| Crystal | Case | Functional | Remark | +2/0 trap level above the valence band edge of amorphous La2O3 [eV] |
|---|---|---|---|---|
| V_O + 2 F near the a-La2O3/a-SiO2 interface | 1.8 Å into the amorphous La2O3 from interface 1 | HSE06 | one site in one model; includes a wider rearrangement of the stack; involves a charge at which the stack's own anions bond to each other; this method missed its lab check | 1.66 |